- oxidation of the Ge–Si bond in the SiGe cluster model GeH₂(OH)-SiH₃ by H₂SO₅ in aqueous solution, 3 further explicit waters, etchant at 1 mol/L, its parts already together, multistep oxidation: r²SCAN-D4/SMD//B3LYP-D4 (remark: this method missed its lab check; ωB97M-V's barriers for Ge and SiGe are far above those from measured etch rates) activation free energy at 25 °C (largest rise from the reactants or any earlier minimum) 66.8 kJ mol⁻¹, log10 of the pseudo-first-order Eyring rate constant per bond in s⁻¹ at 25 °C and 1 mol/L preassociated etchant 1.1
- near-interface Zn_Hf in an a-HfO₂/a-InGaZn₄O₇ stack, 1.1 Å into the amorphous HfO2 from interface 2, at a site bonded to 6 O: DFT-HSE06 (remark: one site in one model) spin-only total magnetic moment of the supercell, charge state 0 0.00 Bohr magnetons, closest-neighbor bond length of the Zn atom, to O, charge state 0 1.925 Å, IAO atomic charge of Zn for the defect in charge state 0 1.51 e
- dissociation of adsorbed SiHBr₂ into adsorbed SiBr₂ and H on W(110): harmonic transition-state theory on rev-vdW-DF2 (remark: this method missed its lab check on barriers; a reactant or product has no intact minimum; further bonds break past the saddle) lg(k_fwd/s⁻¹) at 200 °C 12.7, lg(k_fwd/s⁻¹) at 300 °C 12.8, lg(k_fwd/s⁻¹) at 400 °C 13.0
- isolated Ga adatom on Fe(100): transition-state theory on r²SCAN+rVV10 with RPBE's prefactor (remark: this method missed its lab check on barriers) hopping rate per path in the easiest direction at 25 °C 0.0012 s⁻¹, hopping rate per path in the easiest direction at 100 °C 1.6 s⁻¹, hopping rate per path in the easiest direction at 250 °C 5900 s⁻¹, hopping rate per path in the easiest direction at 400 °C 560000 s⁻¹
- α-aluminum(III) oxide [R-3c, no. 167], (Zr(Al) + Hᵢ) complex, charge -2, spin 1, about C3 symmetry, nucleus: H with 1 Al at 1.61 Å and 1 Zr at 1.78 Å, part of the defect, 1.78 Å from the atom with the most spin: DD-PBE0 on HSE06 geometries isotropic ¹H HFCC a_iso -16.8 MHz, T(¹H) (A∥ = A_iso + 2T) 5.39 MHz, ∫(ρ↑ − ρ↓) dV over the atom's Voronoi cell 0.127 electrons
- amorphous oxide with a metal composition of In:Ga:Zn = 4:1:1, O atom (bonded to 1 In and 3 Zn; 3.14 Å from the defect) at interstitial H (charge +1; as a hydroxyl; nearest metals Zn at 2.5 Å, In at 2.6 Å, In at 2.6 Å, In at 3.3 Å and Zn at 3.4 Å): HSE06 on r²SCAN geometries (remark: such values missed their lab check; a learned potential made the glass) C_Q (e²qQ/h) of ¹⁷O 1.83 MHz
- Mo [Im-3m], cleavage through a sheet of In on Mo sites in the (100) plane, 2.52 In per nm² or 1 per 4 primitive cells of the plane, neutral cell, cut between atomic planes 1.58 Å apart, with In on the relaxed surface after cleaving: DFT-r2SCAN (remark: r2SCAN probably overstates the clean faces' magnetism) work function Φ (of the face with In) 3.99 eV
- isolated Ag adatom at a close-packed step edge of Ni(100): transition-state theory on RPBE (remark: the same calculation in r2SCAN+rVV10 missed its lab check on barriers) hopping rate per path along the step edge, at its foot, at 25 °C 3.5e+09 s⁻¹, hopping rate per path along the step edge, at its foot, at 100 °C 1.2e+10 s⁻¹, hopping rate per path along the step edge, at its foot, at 250 °C 5.3e+10 s⁻¹
- lone cadmium atom on a free-standing one-layer 1H-WSe₂ membrane with a top-side Se vacancy dimer, where it lands from below: r²SCAN+rVV10 Bader effective charge of Cd, positive for electron loss 0.07 e, Hirshfeld-partitioned spin magnetization on Cd 0.00 Bohr magnetons, net spin moment 0.0 Bohr magnetons, shortest Cd–Se distance d_min 3.50 Å
- In adatom on bare ZrN(100): rev-vdW-DF2 (remark: the same calculation in r2SCAN+rVV10 missed its lab check on barriers; the program warned about an electronic state) Ed (hopping, easiest direction) 0.510 eV
- AbC CaB-stacked parallel bilayer of MgBr₂ over ZrSe₂, sites lettered from the bottom, anions in capitals, strained to a common lattice: HSE06-D3(BJ) on r²SCAN+rVV10 geometries (remark: not checked against measurements; sensitive to the layer spacing, which this method didn't relax) total energy referenced to the AbC AbC stacking order 95.86 meV per unit cell
- amorphous In-Zn oxide (In:Zn = 5:1), O atom (bonded to 3 In and 1 Zn at 1.99 to 2.22 Å), defect-free, quenched sample 5: HSE06 on r²SCAN geometries (remark: such values missed their lab check; a learned potential made the glass) C_Q (e²qQ/h) of ¹⁷O -1.24 MHz
- zinc-blende GaAs [F-43m], Ti on Ga's site, charge 0, spin 1/2, about D2d symmetry, nucleus: Ti with 4 As at 2.51 to 2.52 Å, part of the defect and with the most spin: r²SCAN on HSE06 geometries ∫(ρ↑ − ρ↓) dV over the atom's Voronoi cell 0.964 electrons
- clean Au(100) surface after uptake of 5.9 F atoms/nm², removal of one surface atom as Au(g), 1.34 nm² cell: r²SCAN+rVV10 (remark: not checked against measurements; an upper bound) E_removal (easiest site found, any ligands from the surface) 4.10 eV
- surface reaction SiH₃CH₃* ⟶ SiH₂CH₃* + H* over Si-terminated MnP-type RhSi (011) (b < a < c) bearing 12.6 Si per nm² of precoverage, 1.58 nm² cell: r²SCAN+rVV10//rev-vdW-DF2 (remark: the same calculation in rev-vdW-DF2 missed its lab check on clean surfaces' barriers; the search may have missed a lower arrangement of the layer; it binds differently on the clean surface) transition-state energy relative to that on the clean surface, both referenced to the gas phase 0.69 eV
- amorphous oxide with a metal composition of In:Ga:Zn = 2:3:1, Ga atom (bonded to 5 O at 1.84 to 2.13 Å), defect-free, quenched sample 6: DFT-r2SCAN (remark: such values missed their lab check; a learned potential made the glass) ⁷¹Ga NMR quadrupolar coupling parameter C_Q 10.0 MHz, asymmetry parameter η of the electric field gradient tensor 0.72